DFT results

formula; space group; case; functional; remark; result
CsCl-type RuSi; Pm-3m; (110) surface, 8.2 Å film; PBE; -; work function Φ 4.90 eV
rhombohedral PbMgSeTe; R3m; -; LDA; -; "computed widest DOS gap near the Fermi level E_F 0.298 eV; computed gap between the highest occupied and lowest unoccupied levels 0.298 eV"
Zn; -; (10-10) film, about 11 Å thick, with Mg for the outermost Zn; PBEsol; -; "average nearest-neighbor distance 2.586 Å; thickness t measured between outermost atomic centres 9.601 Å; minimum distance d_min from a substitution site to any atom in the rest of the slab 2.829 Å"
orthorhombic Ta4NbHfSi12; I222; -; LAK; doubtful: it includes the strain energy of another functional's geometry; mixing enthalpy with respect to C222 HfTa2Si6 and C222 NbTa2Si6 0.657 meV/atom
rhombohedral Fe3Co3LiSi2Ge2; R3m; -; PBEsol; -; total magnetic moment per atom 0.51 μ_B/atom
monoclinic Ba4Zn2AsPBi2; Cm; -; PBE; -; ΔH_f -0.83 eV per atom
trigonal GeSSe; P3m1; 2D sheet, thickness 1 layer; LDA; doubtful; ionization potential (IP) 5.74 eV
monoclinic ordered In0.25Ga0.75Se; P2_1/m; 2D sheet, 3-layer stack; HSE06@PBE; -; computed min. direct gap 1.832 eV
monoclinic ordered Ge0.5Si0.5O2; P2_1/c; (010) slab, 6.6 Å slab; SevenNet-0 (machine-learned potential); -; surface energy per unit area 0.85 J/m²
tetragonal In3AlNi2Co2; I4mm; -; RPBE; -; "DOS near E_F (about ±0.4 eV) 0.544 states/eV per atom; spin polarisation near the Fermi level -5.03 %; maximum site-projected spin moment 0.715 μ_B"
monoclinic WHfO4; Pc; -; LAK; doubtful: it includes the strain energy of another functional's geometry; ΔH_f -2.78 eV per atom
orthorhombic PdPtSi2; Pmc2_1; -; PBE; -; bulk modulus B 162 GPa